According to PET-OMat-S (machine-learned potential), Hf$_{2}$MnIn intermetallic in P4/mmm, no. 123 has a stiffness matrix element C44 of 41.58 GPa, a Hill-averaged Poisson ratio of 0.342, a longitudinal sound speed in the polycrystalline material of 3.738 km s⁻¹, an isotropic aggregate V$_{S}$ of 1.833 km s⁻¹ and a θ$_{D}$^el of 230.1 K. According to r²SCAN+SOC, Sc2PTe2 in R-3m (remark: doubtful: it includes the strain energy of another functional's geometry) has an E$_{f}$ of -1.30 eV atom⁻¹. At the r²SCAN+SOC level, a Ge-for-C substitution in titanium aluminium carbide 312 in P6$_{3}$/mmc, no. 194 (1 in 16) shows a ΔE$_{sub}$ of 4.18 eV. At the HSE06 hybrid DFT level, a neutral Se-on-S antisite (next to 4 Pb and 2 Sn) in Pb6SnS3Se4 in P1 (28-atom cell) shows a calculated largest energy gap near the Fermi level of 0.407 eV and a calculated HOMO-LUMO gap of 0.407 eV. According to DFT (PBEsol), the magnesium mercury sulfide MgHgS$_{2}$ in Pmc2$_{1}$, no. 26 (remark: doubtful) has a mean electronic dielectric constant ε$_{∞}$ of 6.200 and an orientationally averaged refractive index in the long-wavelength limit of 2.490. At the r²SCAN+D4 level, an In$_{2}$AlPSb$_{2}$(100) slab in I$\bar{4}$m2, no. 119 (6.6 Å film) shows an ionization potential (IP) of 4.88 eV. At the HSE03 level, RhAu$_{2}$Zn$_{3}$ intermetallic in P4/mmm, no. 123 shows an electronic density of states near the Fermi level (within about 0.4 eV) of 0.216 states/eV per atom. At the r²SCAN+D3(BJ)-ATM+SOC level, MoPt$_{2}$Si$_{2}$Ge in Pmc2$_{1}$, no. 26 (remark: doubtful: it includes the strain energy of another functional's geometry) shows an E$_{f}$ of -0.55 eV atom⁻¹. According to r2SCAN meta-GGA, the (100) surface of HfTi2Ga2 in P4/mbm (14.4 Å film) has a calculated bandgap energy of 0.00 eV. According to DFT-LDA, a (100)-oriented surface of Sr$_{2}$Ni$_{3}$ intermetallic in Immm, no. 71 (4.2 Å film) has an electron work function of 2.96 eV. At the SevenNet-l3i5 (machine-learned potential) level, a neutral O interstitial defect in Sc$_{4}$As$_{3}$Se in Pm$\bar{3}$m, no. 221 (32-atom cell, from the pure elements) shows an energy of formation of -2.55 eV. At the vdW-DF level, a neutral missing Br atom in Na$_{4}$BrI$_{3}$ in Pm$\bar{3}$m, no. 221 (32-atom cell) shows a total spin moment m$_{s}$ of the cell of 0.926 Bohr magnetons and a largest atomic spin magnetic moment of 0.116 Bohr magnetons. At the SevenNet-l3i5 (machine-learned potential) level, a neutral missing Li atom in lithium technetium fluoride LiTcF$_{6}$ in Fm$\bar{3}$m, no. 225 (32-atom cell, from the pure elements) shows an energy of formation of 5.19 eV. According to DFT (PBEsol), the neutral vanadium self-interstitial in KVS$_{2}$O$_{8}$ in C2/m, no. 12 (36-atom cell, from the pure elements) has an energy of formation of 2.21 eV. At the r2SCAN meta-GGA level, Ta$_{3}$Ag$_{2}$ intermetallic in Fmmm, no. 69 shows an electronic density of states near the Fermi level (within about 0.4 eV) of 0.566 states/eV per atom, a VRH shear modulus G of 68.81 GPa, an aggregate Young's modulus Y (VRH) of 182.1 GPa, a Hill-averaged Poisson ratio of 0.324, a longitudinal sound speed in the polycrystalline material of 4.285 km s⁻¹ and an isotropic aggregate V$_{S}$ of 2.188 km s⁻¹. At the HSE06 hybrid DFT level, a neutral missing N atom (site 3 of 3) in tantalum tungsten nitride TaW$_{4}$N$_{5}$ in P$\bar{6}$m2, no. 187 (40-atom cell, from the pure elements) (remark: doubtful: it includes the strain energy of another functional's geometry) shows an energy of formation of -0.79 eV.